## LuSi$_2$NbO$_8$ (I$\bar{4}$)
SCAN+rVV10 results
hole mass (harmonic mean over directions): 1.581 m_e